Computed values

When the tungsten chromium platinum carbide WCr₂PtC (No. 123) (biaxially strained by +1% in the (001) plane) is calculated with r²SCAN+rVV10, the density of states within about 0.4 eV of the Fermi level is 0.680 states/eV per atom, the largest spin moment on one atom is 1.921 μB, the energy relative to the unstrained cell is 4.131 meV/atom and the mean in-plane stress, positive in tension is 5.043 GPa.
When the Ta-Nb-Pd compound TaNbPd₄ (No. 65) is calculated with LDA, the density of states within about 0.2 eV of the Fermi level is 0.633 states/eV per atom.
When Li2RhGa (F-43m) (+1.2% biaxial strain in the (001) plane) is calculated with rev-vdW-DF2 (remark: without LO-TO splitting), the top optical phonon is 432 cm-1.
When Ga₅Al₃P₆As₂ (No. 8) is calculated with PET-OMat-S (machine-learned potential), the elastic Debye temperature is 418.6 K.
We ran r2SCAN on Zn₃STe₂ (No. 21) (ordered P2 structure) and found that its energy relative to the C222 order is 0.008 meV/atom.
When the cesium lithium chromium bromide Cs₂LiCrBr₆ (No. 164) (up-up-down magnetic order) is calculated with HSE06, the largest spin moment on one atom is 3.023 μB and the energy relative to the parallel start is -0.294 meV per Cr atom.
When the Y-Cu-Al-Ga compound YCu₂AlGa (No. 107) (P = 20 GPa) is calculated with vdW-DF2, the volume is 15.6 Å³/atom.
We ran r2SCAN on B19 TiPd (uniaxial [001] strain of -0.5%) and found that its longest distance from Ti to its first shell of neighbours is 3.025 Å and its mean transverse strain is 0.157 %.